According to HSE, Cd1 S6 Zn5 (#156) (+3% biaxial strain in the (0001) plane) has a theoretical band gap Eg of 2.9 eV. According to GGA-PBEsol, a 2D form of Nb1 Sc1 Se6 (on the lattice of LuNbSe6) has a theoretical band gap Eg of 0.0 eV. At the GW (G0W0 from PBE) level, Cl1 Cs1 O3 (#160) (+1.5% biaxial strain in the (11-20) plane) shows a theoretical band gap Eg of 8.5 eV. At the DFT-LDA level, Ga2 In2 Se3 Te1 (#156) (+1.2% shear strain between [11-20] and [0001]) shows a theoretical band gap Eg of 0.0 eV.